| Formula | Space group | Case | Method | Result |
|---|---|---|---|---|
| IBrCl2 | P-1 | at a pressure of 2 GPa | HSE06+D3 | maximum first-shell bond length around bromine 2.476 angstrom; volume change -17.76 % |
| Hf2RuCu | Fm-3m | - | r2SCAN+rVV10 | volume 17 Å3/atom |